Q: What does r2SCAN give for langasite-type STGS(101̄0) (O termination above Sr)?
A: The surface energy is 1.04 J/m2.

Q: What does r2SCAN+rVV10 give for trigonal La₃P₂Te(0001) (P3̄m1, No. 164) (a half-occupied layer of Te termination above La)?
A: The surface energy is 1.17 J/m2.

Q: What does r2SCAN+U give for the (110) surface of Ca2MnO4 (I4/mmm) (ending in half a plane of O over Ca2MnO2)?
A: The surface energy is 1.19 J/m2.

Q: What does r2SCAN give for orthorhombic RbGd₂CuS₄(0 0 1) (Cmcm, No. 63) (a half-occupied layer of RbCuS termination above S)?
A: The surface energy is 0.55 J/m2.

Q: What does r2SCAN give for monoclinic Hf₅N₂(3 3 1) (C2/c, No. 15) (Hf₅N₂ termination above Hf₅N₂)?
A: The surface energy is 2.33 J/m2.

Task: estimate the r2SCAN result for the (103) surface of NpRh2Ge2 (I4/mmm) (ending in Rh over Ge).
Answer: surface energy 1.23 J/m2

Task: estimate the r2SCAN result for the (001) surface of VMo2O6 (P42/mnm) (ending in half a plane of VO2 over Mo).
Answer: surface energy 1.59 J/m2

Q: What does r2SCAN give for monoclinic Na₂LiAlF₆(0 0 1) (P2₁/c, No. 14) (a half-occupied layer of Na termination above F)?
A: The surface energy is 0.62 J/m2.

Q: What does r2SCAN give for the (11-1) surface of PbBiVO5 (C2/m) (ending in Pb over O)?
A: The surface energy is 0.29 J/m2.

Q: What does r2SCAN give for monoclinic InCrO₄F(2 0 1̄) (C2/m, No. 12) (O termination above F)?
A: The surface energy is 0.33 J/m2.

Task: estimate the r2SCAN result for tetragonal TaNb₂Mo₃(1 0 0) (P4/mmm, No. 123) (a half-occupied layer of Mo termination above TaNb₂).
Answer: surface energy 3.26 J/m2

Q: What does r2SCAN give for the (001) surface of InSe (I4/mmm) (ending in In over Se)?
A: The surface energy is 0.49 J/m2.

Task: estimate the r2SCAN result for rhombohedral CoGa₄(011̄2) (R3̄m, No. 166) (2 Ga termination above Co).
Answer: surface energy 1.16 J/m2

Task: estimate the r2SCAN result for the (001) surface of YFe2Ge2 (I4/mmm) (ending in half a plane of Y over Ge).
Answer: surface energy 1.63 J/m2

Q: What does r2SCAN give for orthorhombic AgAsS(1 0 1) (Pnma, No. 62) (S termination above Ag)?
A: The surface energy is 0.45 J/m2.

Task: estimate the r2SCAN result for pyrite platinum diphosphide(1 1 0) (P termination above Pt₂P₂).
Answer: surface energy 1.98 J/m2

Q: What does r2SCAN+U give for rhombohedral MnSnF₆(0001) (R3̄, No. 148) (a half-occupied layer of Mn termination above 3 F)?
A: The surface energy is 0.68 J/m2.

Q: What does r2SCAN give for tetragonal Ta₅As₄(1 0 0) (I4/m, No. 87) (As termination above Ta)?
A: The surface energy is 1.57 J/m2.

Task: estimate the r2SCAN+rVV10 result for triclinic CaSn₂F₆(0 1 0) (P1̄, No. 2) (F termination above SnF).
Answer: surface energy 0.34 J/m2

Q: What does r2SCAN give for the (1 0 0) surface plane of orthorhombic potassium tetrafluorocuprate(II) (Cmce, No. 64) (F termination above K)?
A: The surface energy is 0.22 J/m2.

Q: What does r2SCAN+U give for K2NiF4-type Sr₂MnO₄(0 0 1) (O termination above Sr)?
A: The surface energy is 0.66 J/m2.

Q: What does r2SCAN give for tetragonal LaRh₂P₂(1 0 1) (P4/nmm, No. 129) (a half-occupied layer of La termination above RhP)?
A: The surface energy is 1.18 J/m2.

Task: estimate the r2SCAN+rVV10 result for trigonal In₂HfF₆(0001) (P3̄m1, No. 164) (In termination above 3 F).
Answer: surface energy 0.15 J/m2

Task: estimate the r2SCAN result for cubic TaMnRuRh(1 0 0) (F4̄3m, No. 216) (a half-occupied layer of RuRh termination above TaMn).
Answer: surface energy 2.85 J/m2